[PBE0-D3(BJ)/SMD//B3LYP-D4 with no outer waters and a literature proton hydration energy] aqueous deprotonation step [BF₂(OH)₂]⁻ → [BOF₂(OH)]²⁻ + H⁺ (remark: the same calculation in ωB97M-V/SMD missed its lab check; the method's mean absolute error on like measurements is 4.1 log units): pKa value at 25 °C = 30.5
[r2SCAN] Cu substituting for Al at the coincidence interface of Al-terminated θ-CuAl2(001) with O-terminated α-quartz SiO2(0001), one antisite atom per 1.08 nm², 3:5 coincidence of surface cells, 15° rotation, SiO₂ strained by 3.5% and -0.4% (remark: not checked against measurements; an idealized interface, with no sites tried inside the SiO2; the partner has distorted; a lower structure may exist): energy of the solute at its most stable segregation site minus that on a substitutional site in bulk CuAl₂ = -0.47 eV
[PBEsol] amorphous SiO₂ surface with 4.1 OH groups per nm², band of the rock of CH3 bonded to Si (mixed with the antisymmetric Si-C stretch of CH3 bonded to Si; the 2nd highest in wavenumber of 3 such; 2 modes per cell) at the reacting site after the step O-H* + SiMe3(OEt) → O-SiMe3* + EtOH, 1.5 nm² per periodic cell (remark: such values missed their lab check in r2SCAN+rVV10; one small patch, and a learned potential made the glass; the product may have lower forms): intensity-weighted mean harmonic frequency = 745 cm^-1
[r2SCAN] bcc W(110) under a thin melt-quenched Ta layer, layer of 28 atoms per nm², mean of 2 samples, 114 Å² surface cell (remark: a learned potential made the layer; the samples are probably one ordered structure): avg. W-Ta bond length, deposit–substrate = 3.01 angstrom
[r2SCAN] Ga₂O₃ (amorphous), O atom (bonded to 3 Ga; 3.86 Å from the defect) at an O vacancy (charge +2; the missing O was bonded to 3 Ga; nearest metals Ga at 2.1 Å, Ga at 2.1 Å, Ga at 2.3 Å, Ga at 2.7 Å and Ga at 3.1 Å) (remark: not checked against measurements; a learned potential made the glass; without the cell's charged background, about 0.2 eV higher per unit of positive charge; with the core hole its sign may differ): ΔEB(O 1s, initial state) with respect to the pristine-film O average = -0.11 eV, ΔEB(O 1s, initial state) with respect to the same site in the defect-free cell = 0.09 eV
[r2SCAN+rVV10] t-phase ZrO₂ (space group P42/nmc), film constrained in plane to the (101) net of the polar phase, biaxially strained by +3%, in its own energetically favored orientation (remark: the tetragonal cell is distorted, and is tetragonal only on average): volume per cation = 34.51 Å^3, mean in-plane stress (tensile positive) = 3.7 GPa
[r2SCAN+rVV10] OH-terminated amorphous TiO₂ (4.1 OH nm⁻²), reaction O-H* + MoCl5 → O-MoCl4* + HCl at a full inhibitor layer of butanethiol (bound by BuSH + OH* → C4H9S* + H2O; 2.7 per nm²), less one molecule per cell,, in-plane cell area 1.46 nm² (remark: not checked against measurements; one patch of a glass that a learned potential made; other bonds change too; the separated products may be too high): ΔE_rxn (separated reactants → separated products) = -1.22 eV
[r2SCAN+rVV10] Lu-doped wurtzite AlN with Lu on 33.3% of cation sites, (0001) film, equibiaxial strain +1%, one SQS realization, cell contents Al₃₂Lu₁₆N₄₈: volume per cation = 24.47 Å^3, unit-cell c/a ratio = 1.511, internal parameter u averaged over the cell = 0.3976, mean in-plane stress (tensile positive) = 2.8 GPa
[scalar-relativistic ωB97M-V] neutral Si atom interacting with a neutral Cu atom in vacuum, for the lowest-energy unrestricted determinant found (remark: unlike r2SCAN's): 2M_S at R = 1.4 Å = 1
[rev-vdW-DF2] hexagonal ruthenium bromide (RuBr₃) [#193] (remark: not checked against measurements; has imaginary modes; open d shells are described poorly without a U): ΔfG at T = 200 °C, harmonic, referenced to Ru(s) + Br₂(g) at p(Br₂) = 1 bar = -0.218 eV atom⁻¹, ΔfG at T = 300 °C, harmonic, referenced to Ru(s) + Br₂(g) at p(Br₂) = 1 bar = -0.157 eV atom⁻¹, ΔfG at T = 400 °C, harmonic, referenced to Ru(s) + Br₂(g) at p(Br₂) = 1 bar = -0.098 eV atom⁻¹
[LAK on r2SCAN geometries] InGaZnO₄ (amorphous), O atom (bonded to 3 In; to 2 In and 1 Zn without the defect; 2.03 Å from the defect) at an O vacancy (charge +2; the missing O was bonded to 3 In; nearest metals In at 2.1 Å, In at 2.2 Å, In at 2.2 Å, Zn at 3.0 Å and In at 3.2 Å) (remark: such values missed their lab check; a learned potential made the glass): C_Q(¹⁷O) = 5.60 MHz
[PBEsol] polar orthorhombic (Pca21) Hf0.5Zr0.5O2 with La on 6.25% of the cation sites and compensating vacancies on 1.56% of the O sites, (111) film at -1% biaxial strain, one quasi-random Hf15Zr15La2O63 cell, single domain, axis 1 the long one and 3 along the polarization as counted from fluorite (remark: not checked against measurements): d33,f along the film normal = -4.40 pm/V
[PBE0-D3(BJ)] gas-phase reaction [BCl2(OiPr)]2 → 2 BCl2(OiPr) (remark: not checked against measurements): dissociation enthalpy ΔH at 298 K = 39.6 kJ/mol, entropy change of the reaction at 298 K and 1 bar = 236 J/(mol K)
[ωB97X-D3(BJ)] gaseous AlH(SMe), name: hydrido(methanethiolato)aluminium: q_Hirshfeld(Al) = 0.30 e, Hirshfeld charge of the lone H atom attached to the central Al atom = -0.15 e, Hirshfeld charge on the methanethiolato ligand = -0.16 e, Hirshfeld spin population ρ_spin(Al) = 0.78, Hirshfeld ρs of the terminal H at the central Al = 0.09, Hirshfeld spin population on the methanethiolato ligand = 0.13
[PBEsol] nickel at the coincidence-lattice interface of copper (111) with the nitrogen-terminated (111) face of TiN, one impurity atom per 0.66 nm², near-coincidence match of 4:3 surface cells, in-plane rotation 30°, misfit accommodated by straining TiN -2.4% and -2.4% (remark: not checked against measurements; an idealized interface, with no sites tried inside the TiN): segregation energy at the most stable site, relative to a substitutional site in bulk Cu (negative = favorable segregation) = -0.11 eV
[r2SCAN] β-Si₃N₄, substitutional P impurity at the N site (PN), on N bonded to 3 Si at 1.74 Å on average, magnetization 1 μB per cell at charge -1 and 0 μB per cell at charge -2, not the lowest-energy form at charge -2 (remark: one charge is never the lowest (negative U); such values missed their lab check): ΔE_rel at q = -1, initial geometry q = -2 = 1.89 eV, HR factor, q = -1, starting at the q = -2 geometry = 39, effective phonon energy at charge -1, -1/-2 configuration coordinate = 45 meV, ΔE_rel at q = -2, initial geometry q = -1 = 1.34 eV, HR factor, q = -2, starting at the q = -1 geometry = 24, effective phonon energy at charge -2, -1/-2 configuration coordinate = 50 meV